First-principles data

Task: estimate the DFT-r2SCAN result for S on N's site next to Zn on Ga's site in wurtzite GaN in P63mc (charge 0, Cs symmetry, local vibrational mode: the highest of 3, mainly a stretch of Ga-S, in a phonon gap).
Answer: mode kinetic energy fraction on the defect S 0.76, kinetic energy distribution (KED) fraction for one gallium atom 2.23 Å from the defect's sulfur 0.15, kinetic energy distribution (KED) fraction for one gallium atom 2.24 Å from the defect's sulfur 0.04 and inclination to the c axis of the motion of the sulfur atom in the defect 55 °